Compound	Symmetry	System	Method	Remark	Result
tetragonal ordered Hf0.5Ti1.5Cu	No. 99	-	MACE-MPA-0 (machine-learned potential)	-	compression modulus 126 GPa
Ag4AlGa3Te8	P1	-	PET-OMat-S (machine-learned potential)	-	shear modulus (VRH average) 14.06 GPa; modulus of elasticity (Hill average) 36.77 GPa; maximum phonon frequency at Γ (simulation cell) 315.7 cm^-1; ΔH_mix relative to AgGaTe2 (P21/c) and AgAlTe2 (P21/c) -0.128 meV/atom; Poisson's ratio (Hill) 0.308; polycrystalline longitudinal elastic wave velocity v_l 2.997 km/s
triclinic Ni7Co4Fe	No. 2	-	GGA-PBEsol	-	cell volume per atom 10.5 Å³/atom
tetragonal Al3Ir2Mn	No. 123	aluminum-site mercury (8-fold site), 1 out of 12	r2SCAN meta-GGA	-	unit cell dimension a 2.963 Å; lattice constant c 9.511 Å; average bond length at the dopant site (8 nearest neighbors) 2.711 Å; ΔV/V (per-atom volumes) 2.861 %
orthorhombic SbAsTe3	No. 62	freestanding sheet, 3 layers thick	sX-LDA	-	calculated band gap E_g 0.74 eV
trigonal Al2AgAu2La	No. 164	-	HSE06 hybrid DFT	-	calculated band gap E_g 0.00 eV
orthorhombic CdCa2Sb2 (001) surface	No. 62	8.7 Å thick layer	GGA-PBEsol	-	ionisation energy 3.23 eV
GaInO3 II	-	gallium-site tantalum, 1 out of 6	r2SCAN meta-GGA	-	unit cell dimension a 3.379 Å; lattice constant c 12.13 Å; ΔV/V (per-atom volumes) 4.234 %
monoclinic In2Co3O8	No. 12	neutral cobalt vacancy (site 2 of 2), periodic cell with 26 atoms	HSE12s	-	net spin magnetisation per cell 5 μB; largest local magnetic moment (spin contribution) 1.194 μB
tetragonal TlKTe2	No. 140	-	r2SCAN meta-GGA	-	elastic stiffness coefficient c44 7.88 GPa; Poisson's ratio (Hill) 0.259; polycrystalline longitudinal elastic wave velocity v_l 2.343 km/s; polycrystalline shear wave velocity 1.335 km/s; θ_D from the mean sound velocity 134.2 K
rhombohedral AuPd2V (11-20) surface	No. 160	4.1 Å thick layer	r2SCAN meta-GGA	-	calculated band gap E_g 0.00 eV
orthorhombic Sc3Se2S (100) surface	No. 71	9.4 Å thick layer	HSE06 hybrid DFT	-	work function φ 2.94 eV
WMo3Se8	P-6m2	Cl substituting for Se (site 2 of 4), 12.5% Cl	r²SCAN+D3(BJ)	-	calculated E_LUMO − E_HOMO 0.000 eV
NiPS	P21/c	-	HSE06 hybrid DFT	-	DOS within ~0.4 eV of E_F 0.445 states/eV per atom
cubic SnSrF6	No. 225	-	SCAN+rVV10	doubtful: it includes the strain energy of another functional's geometry	formation energy per atom -3.30 eV per atom
rhombohedral ordered Mg0.25Zn0.75Rh	No. 166	-	SOGGA11	-	DOS within ~0.4 eV of E_F 0.860 states/eV per atom